Formula & Case & Theory & Remark & Result \\
\hline
HfO2/SiO2 on Si(001) & Si atom (bonded to 4 Si at 2.36 to 2.39 Å; 5.6 Å from the defect's centre; 1.8 Å into the Si from the Si/SiO2 interface at the channel's upper face) at interstitial H (charge -1; 1.4 Å into the amorphous SiO2 from the Si/SiO2 interface at the channel's upper face) in a stack & HSE06 ΔSCF & atoms' shifts narrowly missed their lab check; one small model of the interface; the frozen core made Si's shifts 12% too large in test molecules & binding-energy shift of the Si 2p photoemission line from its mean position in the defect-free Si interior -0.36 eV \\
(001)Si/SiO$_{2}$ structure (model no. 3) & Si atom (bonded to 1 H at 1.47 Å and 3 Si at 2.32 to 2.33 Å; bonded to the added H; 2.1 Å into the Si from the interface) at a Si vacancy with added 3 H (charge -1; 3.3 Å into the Si from the interface) in a stack & HSE06 ΔSCF & atoms' shifts narrowly missed their lab check; one small model of the interface; the frozen core made Si's shifts 12% too large in test molecules & binding-energy shift of the Si 2p photoemission line from its mean position in the defect-free Si interior -0.57 eV \\
HfO$_{2}$/SiO$_{2}$ on strained Si$_{0.75}$Ge$_{0.25}$(001) lattice-matched in plane to Si & Si atom (bonded to 3 Si at 2.35 to 2.37 Å and 1 Ge at 2.39 Å; 3.9 Å from the defect's centre; 7.3 Å into the Si0.75Ge0.25 from the Si0.75Ge0.25/SiO2 interface at the channel's upper face) at a Si vacancy (charge 0; spin moment 2 μB; 7.3 Å into the Si0.75Ge0.25 from the Si0.75Ge0.25/SiO2 interface at the channel's upper face) in a stack & PBEsol ΔSCF on HSE06 geometries & atoms' shifts narrowly missed their lab check; one small model of the interface; the alloy is an ordered stand-in; the mean of any spin-split line; the frozen core made Si's shifts 12% too large in test molecules & Si 2p XPS peak shift towards higher binding energy from the mean peak position inside defect-free Si$_{0.75}$Ge$_{0.25}$ -0.15 eV \\
amorphous SiO2 on amorphous InGaZnO4 & Si atom (bonded to 4 O at 1.59 to 1.65 Å; 2.5 Å from the defect's centre; 2.6 Å into the amorphous SiO2 from the interface) at interstitial O (charge 0; 1.6 Å into the amorphous SiO2 from the interface) in a stack & HSE06 ΔSCF & atoms' shifts narrowly missed their lab check; one small model of the interface; the frozen core made Si's shifts 12% too large in test molecules & E$_{B}$(Si 2p, with defect) − E$_{B}$(Si 2p, same atom without defect) -0.30 eV \\
SiO2 on the polar faces of 4H-SiC & Si atom (bonded to 1 O at 1.66 Å and 2 C at 1.88 Å; 1.8 Å from the defect's centre; 0.9 Å into the 4H-SiC from the interface at the Si face (0001) of 4H-SiC) at a C vacancy (charge 0; 1.3 Å into the 4H-SiC from the interface at the Si face (0001) of 4H-SiC) in a stack & r²SCAN ΔSCF on HSE06 geometries & atoms' shifts narrowly missed their lab check; one small model of the interface; atoms move off their sites; the frozen core made Si's shifts 12% too large in test molecules & Si 2p CLS vs. the mean BE inside defect-free 4H-SiC 0.37 eV \\
Si$_{4}$O$_{5}$N$_{2}$ film on the Si(001) substrate & Si atom (bonded to 2 O at 1.64 to 1.69 Å and 2 N at 1.69 to 1.77 Å; bonded to the added N; 1.7 Å into the amorphous Si4O5N2 from the interface) at an O vacancy with added NH (charge 0; 0.2 Å into the amorphous Si4O5N2 from the interface) in a stack & r²SCAN ΔSCF on HSE06 geometries & atoms' shifts narrowly missed their lab check; one small model of the interface; the frozen core made Si's shifts 12% too large in test molecules; includes this model's interface dipole & binding-energy shift of the Si 2p photoemission line from its mean position in the defect-free Si interior 3.60 eV \\